La4AsPCl4 in C2/m was studied in r2SCAN+D3(BJ), where its density equals 4.601 g/cm³, its mean distance to the nearest neighbour equals 2.948 Å, its lattice constant a equals 19.87 Å, its lattice constant b equals 4.260 Å, its lattice constant c equals 7.375 Å and its β of the conventional cell equals 111.8 °.
Within MACE-MPA-0 (machine-learned potential), KY2NbO6 in R3 is found to have a bulk modulus of 99 GPa.
NiAg₃ in I4/mmm was studied in r2SCAN+rVV10, where its volume equals 15.2 Å³ per atom.
WNi₄ in R3̄m was studied in GGA-PBEsol, where its net magnetic moment equals 0.33 μB per atom.
Within HSE06 hybrid DFT, Hf₂SnSb₃ in P4̄m2 is found to have a lowest optical phonon at the zone centre (negative if imaginary) of 57.40 cm⁻¹.
Zn₈Sn₃GeO₁₆ in Cm was studied in r2SCAN meta-GGA (remark: doubtful), where its hole mass (harmonic mean over directions) equals 1.211 m_e.
Within HSE06 hybrid DFT, Ag₂AlBTe₂Se₂ in C2 is found to have a theoretical band gap of 2.03 eV.
When unstrained GaS (hexagonal, P63/mmc) is measured, the smallest direct gap is 3.05 eV. beta-GaS (sheared by +2.4% between the [11̄00] and [0001] axes) was studied in GW (G0W0@HSE06), where its theoretical smallest direct gap equals 3.433 eV.